Q: What does DFT-r2SCAN give for interstitial Ta in monoclinic HfO2 (space group P21/c) (charge +3, atom: Hf with 7 O at 2.03 to 2.33 Å and 1 Ta at 2.52 Å, 2.5 Å from the defect) (remark: the ground state's spin is unsure)?
A: The Hf Bader charge q (ground state) is 2.33 e and the change in Hf Bader charge relative to the perfect crystal is -0.32 e.